First-principles data

Q: What does r²SCAN give for Si (Fd-3m) (in shear on (111) along [11-2], other stresses relaxed)?
A: The true shear stress (at 1.4% shear strain) is 0.83 GPa, the true shear stress (at 3.5% shear strain) is 2.03 GPa, the true shear stress (at 7% shear strain) is 3.87 GPa, the true shear stress (at 10.5% shear strain) is 5.42 GPa, the true shear stress (at 14% shear strain) is 6.63 GPa and the true shear stress (at 17.5% shear strain) is 7.49 GPa.

Q: What does PBEsol give for ordered Y-for-Al substitution (1 per 8 Al sites) in AlN (P6_3mc) (hexagonal wurtzite, P3m1-symmetric Al7YN8 cell with no net charge, shear deformation in the (10-10)[-12-10] system, otherwise stress-free)?
A: The true shear stress (at 1.4% shear strain) is 1.18 GPa, the true shear stress (at 3.5% shear strain) is 2.90 GPa, the true shear stress (at 7% shear strain) is 5.48 GPa, the true shear stress (at 10.5% shear strain) is 7.58 GPa, the true shear stress (at 14% shear strain) is 9.16 GPa and the true shear stress (at 17.5% shear strain) is 10.3 GPa.